Calculated properties

compound, space group, system, method, remark, result
K2YBiS4, P2/m, +1.5% uniaxial strain along [100], r2SCAN+D3(BJ), -, "energy relative to the unstrained cell 1.404 meV/atom; uniaxial stress, positive in tension 1.157 GPa"
B20 CoSi, P213, "+2.4% uniaxial strain along [110], other dimensions held", PBEsol, -, "energy relative to the unstrained cell 7.356 meV/atom; uniaxial stress, positive in tension 9.011 GPa"
BaPt2As, I-42d, -2% uniaxial strain along [110], PET-OMat-S (machine-learned potential), -, "energy relative to the unstrained cell 0.846 meV/atom; uniaxial stress, positive in tension -0.497 GPa"
platinum, -, +3% uniaxial strain along [111], MEAM (force field), -, "energy relative to the unstrained cell 8.219 meV/atom; uniaxial stress, positive in tension 5.676 GPa"
AlB2-type titanium diboride, "P6/mmm, No. 191", -2.25% uniaxial strain along [11-20], CHGNet 0.3.0 (machine-learned potential), -, "energy relative to the unstrained cell 2.608 meV/atom; uniaxial stress, positive in tension -4.475 GPa"
trigonal InAl5AsSb5, "P3m1, No. 156", "+3% biaxial strain in the (11-20) plane, other dimensions held", r²SCAN, -, "energy relative to the unstrained cell 20.96 meV/atom; mean in-plane stress, positive in tension 3.587 GPa"
monoclinic silver(I) carbonate, -, +0.75% shear strain between [001] and [010], r²SCAN, -, energy relative to the unstrained cell 0.054 meV/atom; shear stress 0.190 GPa
fluorite-type cobalt disilicide, "Fm-3m, No. 225", "-3% uniaxial strain along [111], other dimensions held", GFN1-xTB (tight binding), -, "energy relative to the unstrained cell 10.33 meV/atom; uniaxial stress, positive in tension -8.474 GPa"
Ba3Sr3As2PBr3, Cm, +3.6% biaxial strain in the (010) plane, SevenNet-0 (machine-learned potential), -, "energy relative to the unstrained cell 9.799 meV/atom; mean in-plane stress, positive in tension 1.062 GPa"
cubic ScZrRuFe, "F-43m, No. 216", -1.5% biaxial strain in the (001) plane, PET-OMat-S (machine-learned potential), -, "energy relative to the unstrained cell 6.602 meV/atom; mean in-plane stress, positive in tension -4.410 GPa"
Au, Fm-3m, "+3% uniaxial strain along [110], other dimensions held", MACE-MPA-0 (machine-learned potential), -, "energy relative to the unstrained cell 7.473 meV/atom; uniaxial stress, positive in tension 4.162 GPa"
hexagonal Hf5ZrO6, "P-6, No. 174", +4.5% shear strain between [1-100] and [0001], SevenNet-0 (machine-learned potential), -, energy relative to the unstrained cell 7.234 meV/atom; shear stress 4.087 GPa
CuAu-ordered GaAlN2, P-4m2, +3.38% shear strain between [100] and [001], r²SCAN, -, energy relative to the unstrained cell 6.821 meV/atom; shear stress 5.904 GPa
rock-salt CaTe, Fm-3m, "+4.5% biaxial strain in the (110) plane, other dimensions held", PBEsol, -, "energy relative to the unstrained cell 34.23 meV/atom; mean in-plane stress, positive in tension 3.553 GPa"
LiScSn2O6, R3, -2.4% uniaxial strain along [0001], rigid-ion Morse (force field), -, "energy relative to the unstrained cell 4.351 meV/atom; uniaxial stress, positive in tension -4.992 GPa"
2H-tungsten disulphide, -, -2% biaxial strain in the (0001) plane, PET-OMAD-S+D3(BJ) (machine-learned potential), -, "energy relative to the unstrained cell 14.06 meV/atom; mean in-plane stress, positive in tension -7.095 GPa"
NiAs-type MgTe, P63/mmc, +1.5% biaxial strain in the (11-20) plane, r²SCAN, -, "energy relative to the unstrained cell 3.442 meV/atom; mean in-plane stress, positive in tension 1.375 GPa"
orthorhombic stannic oxide, "Pbca, No. 61", +1% biaxial strain in the (001) plane, PBEsol, -, "energy relative to the unstrained cell 2.450 meV/atom; mean in-plane stress, positive in tension 3.452 GPa"
trigonal PtNiCuAl3, "P3m1, No. 156", +2.4% uniaxial strain along [1-100], vdW-DF-C09, doubtful, energy relative to the unstrained cell 2.943 meV/atom
ScAlN2, P4/mmm, +3.6% biaxial strain in the (001) plane, r²SCAN, -, "energy relative to the unstrained cell 31.95 meV/atom; mean in-plane stress, positive in tension 13.25 GPa"
tetragonal Ga2PN, "P4/mmm, No. 123", -2.4% biaxial strain in the (001) plane, PET-OMAD-S (machine-learned potential), -, "energy relative to the unstrained cell 14.15 meV/atom; mean in-plane stress, positive in tension -7.604 GPa"
SnGeSeTe, R3m, -3% biaxial strain in the (0001) plane, BEEF-vdW, -, "energy relative to the unstrained cell 10.56 meV/atom; mean in-plane stress, positive in tension -1.770 GPa"
hexagonal WPt5, "P-62m, No. 189", +1% uniaxial strain along [1-100], SevenNet-0 (machine-learned potential), -, "energy relative to the unstrained cell 0.804 meV/atom; uniaxial stress, positive in tension 1.577 GPa"
rhombohedral Ca2LaNbO6, "R3, No. 146", "+2% biaxial strain in the (0001) plane, other dimensions held", r²SCAN, -, "energy relative to the unstrained cell 11.35 meV/atom; mean in-plane stress, positive in tension 6.004 GPa"
trigonal W2CrSe4Te2, "P3m1, No. 156", "-3.6% uniaxial strain along [0001], other dimensions held", r2SCAN+rVV10, not the ground state; doubtful, "energy relative to the unstrained cell 4.841 meV/atom; uniaxial stress, positive in tension -2.169 GPa"
AgAlS2, R-3m, +2% biaxial strain in the (0001) plane, WC, -, "energy relative to the unstrained cell 6.308 meV/atom; mean in-plane stress, positive in tension 2.461 GPa"
thortveitite-type indium germanate, -, +0.5% biaxial strain in the (001) plane, PBEsol, -, "energy relative to the unstrained cell 0.361 meV/atom; mean in-plane stress, positive in tension 0.886 GPa"
monoclinic CuSn2GaO4, "C2/m, No. 12", "+3% uniaxial strain along [001], other dimensions held", PBEsol, -, "energy relative to the unstrained cell 8.343 meV/atom; uniaxial stress, positive in tension 6.217 GPa"
monoclinic ordered In0.5Ga0.5S0.5Se0.5, "Cm, No. 8", -2.25% biaxial strain in the (001) plane, rev-vdW-DF2, -, "energy relative to the unstrained cell 5.013 meV/atom; mean in-plane stress, positive in tension -1.532 GPa"
orthorhombic TaIr5, "Cmmm, No. 65", "+1.5% biaxial strain in the (001) plane, other dimensions held", SevenNet-0 (machine-learned potential), -, "energy relative to the unstrained cell 14.71 meV/atom; mean in-plane stress, positive in tension 10.17 GPa"
orthorhombic silicon carbide, "I212121, No. 24", +1% biaxial strain in the (001) plane, Tersoff (force field), doubtful: it relaxed to a cell whose proportions differ from the given one's by over 8%, "energy relative to the unstrained cell 2.397 meV/atom; mean in-plane stress, positive in tension 3.398 GPa"
2H-tungsten diselenide, -, +3% biaxial strain in the (0001) plane, GFN1-xTB (tight binding), -, "energy relative to the unstrained cell 20.29 meV/atom; mean in-plane stress, positive in tension 5.463 GPa"